Compound & Case & Method & Remark & Result \\
\hline
an adlayer of HCOO on Ru(0001) & 1.02 nm² cell & rev-vdW-DF2 & lies above a mixture of thinner and denser layers in rev-vdW-DF2 & average formation energy per adsorbate at a coverage of 2.9 nm⁻², relative to gas-phase H$_2$O, CH$_4$ and H$_2$ 0.58 eV; average formation energy per adsorbate at a coverage of 3.9 nm⁻², relative to gas-phase H$_2$O, CH$_4$ and H$_2$ 0.57 eV \\
adlayer of TaCp on Al-terminated Al3Ta(110) & A = 1.86 nm² & RPBE//rev-vdW-DF2 & not checked against measurements; the program warned about an electronic state & E$_{form}$ per adsorbate (mean, 3.8 nm⁻², reference states Ta(s), CH$_4$(g), H$_2$(g)) 6.47 eV \\